Task: estimate the transition-state theory on HSE06-D3(BJ)//r2SCAN+rVV10 with a ωB97M-V cluster correction result for the etch step (*Si)SiF3 + Cl(g) → *Si• + SiClF3(g) (Cl• breaking the last Si-Si back bond; once the site has reacted with 2 F2) on F-terminated Si(110) with one F per top-layer Si atom (1.25 nm² cell) (remark: r2SCAN+rVV10 missed its lab check on barriers; a barrierless path may exist; semilocal DFT tends to lower or remove radicals' barriers; without the halogen atom's spin-orbit coupling).
Answer: log10 r (r in s⁻¹ per free site) from the gas phase at 1 Torr, 25 °C -2.2, log10 r (r in s⁻¹ per free site) from the gas phase at 1 Torr, 250 °C 0.7 and log10 r (r in s⁻¹ per free site) from the gas phase at 1 Torr, 600 °C 2.2

Q: What does transition-state theory on rev-vdW-DF2//r2SCAN+rVV10 give for the etch step (*N)SiF3 + CHF3(g) → *N(CHF2) + SiF4(g) (CHF3 breaking the last Si-N back bond; once the site has reacted with 2 HF) on amorphous Si3N4 terminated with 4.3 F atoms and 4.3 NH groups per nm² (at the Si that starts bonded to F at 1.57, F at 1.58, F at 1.58 and N at 1.67 Å, whose 1.67 Å bond breaks, 1.16 nm² cell) (remark: r2SCAN+rVV10 missed its lab check on barriers; its edge-sharing tetrahedra may be unusually reactive; one patch of a glass that a learned potential made; one site of one small amorphous model; the surface is metastable, as it has a lower form)?
A: The log₁₀ of the barrier-crossing rate (s⁻¹ per free site) from the gas phase at 25 °C and 1 Torr is -38.0, the log₁₀ of the barrier-crossing rate (s⁻¹ per free site) from the gas phase at 250 °C and 1 Torr is -21.4, the log₁₀ of the barrier-crossing rate (s⁻¹ per free site) from the gas phase at 600 °C and 1 Torr is -12.4, the base-10 logarithm of the first-order rate constant in s⁻¹ for reaction of the adsorbed reactant at 25 °C is -33.0, the base-10 logarithm of the first-order rate constant in s⁻¹ for reaction of the adsorbed reactant at 250 °C is -14.2 and the base-10 logarithm of the first-order rate constant in s⁻¹ for reaction of the adsorbed reactant at 600 °C is -4.1.

Q: What does transition-state theory on HSE06-D3(BJ)//r2SCAN+rVV10 with a ωB97M-V cluster correction give for the etch step (*NH)2(*O)SiF + H(g) → (*NH)2SiHF + *O• (H• breaking the Si-O back bond, from the Si side; NH in place of two of the site's O neighbours) on single-silanol-terminated (101) surface of α-cristobalite SiO2 with a hydroxyl density of 4.9 nm⁻² (1.63 nm² cell) (remark: r2SCAN+rVV10 missed its lab check on barriers; a lower path may exist; semilocal DFT tends to lower or remove radicals' barriers; the saddle may be that of another motion)?
A: The log₁₀ of the barrier-crossing rate (s⁻¹ per free site) from the gas phase at 25 °C and 1 Torr is -34.8, the log₁₀ of the barrier-crossing rate (s⁻¹ per free site) from the gas phase at 250 °C and 1 Torr is -17.7 and the log₁₀ of the barrier-crossing rate (s⁻¹ per free site) from the gas phase at 600 °C and 1 Torr is -8.7.

Q: What does transition-state theory on RPBE//r2SCAN+rVV10 give for the etch step (*Ge)GeHCl2 + H2O(g) → *GeH + GeHCl2(OH)(g) (H2O breaking the last Ge-Ge back bond) on Ge(111), with one H on each top Ge atom (1.25 nm² cell) (remark: r2SCAN+rVV10 missed its lab check on barriers)?
A: The log₁₀ of the barrier-crossing rate (s⁻¹ per free site) from the gas phase at 25 °C and 1 Torr is -27.2, the log₁₀ of the barrier-crossing rate (s⁻¹ per free site) from the gas phase at 250 °C and 1 Torr is -14.7 and the log₁₀ of the barrier-crossing rate (s⁻¹ per free site) from the gas phase at 600 °C and 1 Torr is -7.9.

Q: What does transition-state theory on rev-vdW-DF2//r2SCAN+rVV10 give for the reaction SiCl4(g) → SiCl3* + Cl* (dissociative adsorption; SiCl3 goes to the Ge atom and Cl to the Sn atom) at neighbouring atoms of two dimers in one row (bare Ge and bare Sn) on otherwise H-terminated Ge(001)-(2×1) (2.56 nm² cell) (remark: r2SCAN+rVV10 missed its lab check on barriers; a lower path may exist)?
A: The log10 r (r in s⁻¹ per free site), from the gas phase at 1 Torr and 300 °C is -0.5, the log10 r (r in s⁻¹ per free site), from the gas phase at 1 Torr and 400 °C is -0.1, the log10 r (r in s⁻¹ per free site), from the gas phase at 1 Torr and 500 °C is 0.1, the log₁₀ of the first-order rate constant for reaction from the adsorbed state, in s⁻¹, at 300 °C is 7.4, the log₁₀ of the first-order rate constant for reaction from the adsorbed state, in s⁻¹, at 400 °C is 8.1 and the log₁₀ of the first-order rate constant for reaction from the adsorbed state, in s⁻¹, at 500 °C is 8.6.

Task: estimate the transition-state theory on rev-vdW-DF2//r2SCAN+rVV10 result for the etch step O3(g) → O (on 1 S) + O2 (near the surface, with no covalent bond to it) (O3 breaking its O-O bond) on 1L MoS2 (1.40 nm² cell) (remark: not checked against measurements; a spin crossing wasn't calculated).
Answer: log10 r (r in s⁻¹ per free site) from the gas phase at 1 Torr, 25 °C -3.1, log10 r (r in s⁻¹ per free site) from the gas phase at 1 Torr, 250 °C -0.5, log10 r (r in s⁻¹ per free site) from the gas phase at 1 Torr, 600 °C 1.1, log10 of the first-order rate constant in s⁻¹ for reaction of the adsorbed reactant at 25 °C 3.7 and log10 of the first-order rate constant in s⁻¹ for reaction of the adsorbed reactant at 250 °C 7.6

Task: estimate the transition-state theory on rev-vdW-DF2//r2SCAN+rVV10 result for the reaction CBr4(g) → CBr3* + Br* (dissociative adsorption; CBr3 goes to the In atom and Br to the N atom) at two bonded surface atoms (bare In and bare N) on clean InN (10-10) (1.61 nm² cell) (remark: r2SCAN+rVV10 missed its lab check on barriers).
Answer: log10 r (r in s⁻¹ per free site), from the gas phase at 1 Torr and 400 °C 4.1, log10 r (r in s⁻¹ per free site), from the gas phase at 1 Torr and 550 °C 3.6, log10 r (r in s⁻¹ per free site), from the gas phase at 1 Torr and 700 °C 3.4, log₁₀ of the first-order rate constant for reaction from the adsorbed state, in s⁻¹, at 400 °C 8.0, log₁₀ of the first-order rate constant for reaction from the adsorbed state, in s⁻¹, at 550 °C 8.9 and log₁₀ of the first-order rate constant for reaction from the adsorbed state, in s⁻¹, at 700 °C 9.5

Task: estimate the transition-state theory on rev-vdW-DF2//r2SCAN+rVV10 result for the reaction H2O → OH* + H* (dissociative adsorption) on adsorbate-free Re(0001) (1.05 nm² cell) (remark: r2SCAN+rVV10 missed its lab check on barriers).
Answer: log10 r (r in s⁻¹ per free site), from the gas phase at 1 Torr and 100 °C 2.0, log10 r (r in s⁻¹ per free site), from the gas phase at 1 Torr and 200 °C 2.1, log10 r (r in s⁻¹ per free site), from the gas phase at 1 Torr and 300 °C 2.2, log10 r (r in s⁻¹ per free site), from the gas phase at 1 Torr and 400 °C 2.3, log₁₀ of the first-order rate constant for reaction from the adsorbed state, in s⁻¹, at 100 °C 4.9 and log₁₀ of the first-order rate constant for reaction from the adsorbed state, in s⁻¹, at 200 °C 6.4

Q: What does transition-state theory on ωB97M-V//r2SCAN+rVV10 give for the reaction O-H* + SnH4 → O-SnH3* + H2 (first ligand exchange) on hydroxylated rutile-phase SnO2(110) bearing 4.7 terminal and 4.7 bridging OH groups per nm² (1.29 nm² cell) (remark: r2SCAN+rVV10 missed its lab check on barriers; sensitive to the slab's thickness)?
A: The log10 r (r in s⁻¹ per free site), from the gas phase at 1 Torr and 100 °C is -9.8, the log10 r (r in s⁻¹ per free site), from the gas phase at 1 Torr and 200 °C is -7.3, the log10 r (r in s⁻¹ per free site), from the gas phase at 1 Torr and 300 °C is -5.6, the log10 r (r in s⁻¹ per free site), from the gas phase at 1 Torr and 400 °C is -4.4, the log₁₀ of the first-order rate constant for reaction from the adsorbed state, in s⁻¹, at 100 °C is -3.6 and the log₁₀ of the first-order rate constant for reaction from the adsorbed state, in s⁻¹, at 200 °C is -0.3.

Task: estimate the transition-state theory on RPBE//r2SCAN+rVV10 result for the etch step H2O2(g) → H2O (near the surface, with no covalent bond to it) + O (on a further Si and a further Si), with the surface's Si-Si parted (the first reaction of H2O2 near the Si-Ge back bond of (*Ge)2(*GeH)SiH) on H-terminated Si0.5Ge0.5(100)-(2×1) with one H per dimer atom (near the site: one Ge that starts bonded to Si at 2.39, Si at 2.40, Si at 2.44 and Ge at 2.45 Å, 1.22 nm² cell) (remark: r2SCAN+rVV10 missed its lab check on barriers; another bond may react more easily; one random arrangement of the alloy).
Answer: log₁₀ of the barrier-crossing rate (s⁻¹ per free site) from the gas phase at 25 °C and 1 Torr -14.3, log₁₀ of the barrier-crossing rate (s⁻¹ per free site) from the gas phase at 250 °C and 1 Torr -7.3 and log₁₀ of the barrier-crossing rate (s⁻¹ per free site) from the gas phase at 600 °C and 1 Torr -3.4

Task: estimate the transition-state theory on r2SCAN+rVV10 result for the etch step CHF3(g) → CHF2 (on 1 As) + F (on 1 In) (CHF3 breaking its C-F bond) on bare (110)-oriented InAs substrate (1.57 nm² cell) (remark: not checked against measurements).
Answer: log₁₀ of the barrier-crossing rate (s⁻¹ per free site) from the gas phase at 25 °C and 1 Torr -14.4, log₁₀ of the barrier-crossing rate (s⁻¹ per free site) from the gas phase at 250 °C and 1 Torr -7.5, log₁₀ of the barrier-crossing rate (s⁻¹ per free site) from the gas phase at 600 °C and 1 Torr -3.6, base-10 logarithm of the first-order rate constant in s⁻¹ for reaction of the adsorbed reactant at 25 °C -8.9, base-10 logarithm of the first-order rate constant in s⁻¹ for reaction of the adsorbed reactant at 250 °C -0.1 and base-10 logarithm of the first-order rate constant in s⁻¹ for reaction of the adsorbed reactant at 600 °C 4.6